Calculated properties

Task: estimate the r2SCAN+U shifted to the HSE06 gap result for SrMg2VF8 [Cmmm].
Answer: n(0) 1.44, ε_inf 2.08, refractive index at a wavelength of 589 nm 1.45, Δn (long-wavelength limit) 0.033, birefringence Δn at 589 nm 0.035 and Abbe no. 88

Q: What does r2SCAN+rVV10 shifted to the HSE06 gap give for C22H18CuLu2N2O18 [P-1]?
A: The n(0) is 1.69, the ε_inf is 2.85, the refractive index at a wavelength of 589 nm is 1.71, the Δn (long-wavelength limit) is 0.172, the birefringence Δn at 589 nm is 0.188 and the Abbe no. is 39.

Q: What does r2SCAN+U shifted to the HSE06 gap give for LiAc2CoO6 [I4/mmm]?
A: The n(0) is 2.59, the ε_inf is 6.68, the refractive index at a wavelength of 589 nm is 3.38, the photon energy hν at the 1 per micron onset of direct absorption is 2.07 eV, the calculated offset of the absorption onset above the band gap is 0.32 eV and the photon energy hν at the 10 per micron onset of direct absorption is 2.23 eV.

Q: What does r2SCAN+rVV10 shifted to the HSE06 gap give for KLiReBr6 [P-31c]?
A: The n(0) is 1.93, the ε_inf is 3.72, the refractive index at a wavelength of 589 nm is 2.01, the Δn (long-wavelength limit) is 0.025, the birefringence Δn at 589 nm is 0.040 and the Abbe no. is 13.

Q: What does r2SCAN+rVV10 shifted to the HSE06 gap give for LiAc2USe6 [R3]?
A: The n(0) is 2.61, the ε_inf is 6.82, the refractive index at a wavelength of 589 nm is 2.85, the Δn (long-wavelength limit) is 0.049, the birefringence Δn at 589 nm is 0.049 and the photon energy hν at the 1 per micron onset of direct absorption is 2.62 eV.

Q: What does r2SCAN shifted to the HSE06 gap give for Ag2CuMgCl6 [P1]?
A: The n(0) is 2.08, the ε_inf is 4.32, the refractive index at a wavelength of 589 nm is 2.41, the Δn (long-wavelength limit) is 0.394, the birefringence Δn at 589 nm is 0.661 and the photon energy hν at the 1 per micron onset of direct absorption is 1.99 eV.

Q: What does r2SCAN+rVV10 shifted to the HSE06 gap give for C20H28N2O4 [P-1]?
A: The n(0) is 1.79, the ε_inf is 3.20, the refractive index at a wavelength of 589 nm is 1.86, the Δn (long-wavelength limit) is 0.440, the birefringence Δn at 589 nm is 0.560 and the Abbe no. is 13.

Q: What does r2SCAN+U shifted to the HSE06 gap give for Fe2Al9Si4O24 [C2/m]?
A: The n(0) is 2.08, the ε_inf is 4.31, the refractive index at a wavelength of 589 nm is 1.75, the Δn (long-wavelength limit) is 0.862, the birefringence Δn at 589 nm is 0.166 and the photon energy hν at the 1 per micron onset of direct absorption is 0.67 eV.

Task: estimate the r2SCAN+rVV10 shifted to the HSE06 gap result for Cs2AgAlSb2 [Ibam].
Answer: n(0) 3.04, ε_inf 9.26, refractive index at a wavelength of 589 nm 3.66, Δn (long-wavelength limit) 0.431, birefringence Δn at 589 nm 0.751 and photon energy hν at the 1 per micron onset of direct absorption 1.39 eV

Q: What does r2SCAN+rVV10 shifted to the HSE06 gap give for Zn2IrBr8 [C2/m]?
A: The n(0) is 2.55, the ε_inf is 6.52, the refractive index at a wavelength of 589 nm is 1.63, the Δn (long-wavelength limit) is 0.480, the birefringence Δn at 589 nm is 1.128 and the photon energy hν at the 1 per micron onset of direct absorption is 1.10 eV.

Task: estimate the r2SCAN+rVV10 shifted to the HSE06 gap result for TlHgPF6 [Cm].
Answer: n(0) 1.87, ε_inf 3.49, refractive index at a wavelength of 589 nm 1.95, Δn (long-wavelength limit) 0.260, birefringence Δn at 589 nm 0.350 and Abbe no. 13

Task: estimate the r2SCAN shifted to the HSE06 gap result for Sr4HgF10 [I4/m].
Answer: n(0) 1.52, ε_inf 2.30, refractive index at a wavelength of 589 nm 1.53, Δn (long-wavelength limit) 0.000, birefringence Δn at 589 nm 0.000 and Abbe no. 71

Q: What does r2SCAN shifted to the HSE06 gap give for Cu2ZrSe2S [C2/m]?
A: The n(0) is 3.06, the ε_inf is 9.39, the refractive index at a wavelength of 589 nm is 3.54, the Δn (long-wavelength limit) is 0.175, the birefringence Δn at 589 nm is 0.322 and the photon energy hν at the 1 per micron onset of direct absorption is 1.44 eV.

Q: What does r2SCAN+rVV10 shifted to the HSE06 gap give for Pd2GeO6 [C2/m]?
A: The n(0) is 2.56, the ε_inf is 6.55, the refractive index at a wavelength of 589 nm is 2.73, the Δn (long-wavelength limit) is 0.580, the birefringence Δn at 589 nm is 0.669 and the Abbe no. is 12.

Task: estimate the r2SCAN+rVV10 shifted to the HSE06 gap result for Cs2H2Po [C2/c].
Answer: n(0) 2.00, ε_inf 3.98, refractive index at a wavelength of 589 nm 2.14, Δn (long-wavelength limit) 0.024, birefringence Δn at 589 nm 0.033 and Abbe no. 9.0

Task: estimate the r2SCAN shifted to the HSE06 gap result for SrMnAsF [P4/nmm].
Answer: n(0) 2.62, ε_inf 6.85, refractive index at a wavelength of 589 nm 3.00, Δn (long-wavelength limit) 0.330, birefringence Δn at 589 nm 0.544 and photon energy hν at the 1 per micron onset of direct absorption 1.88 eV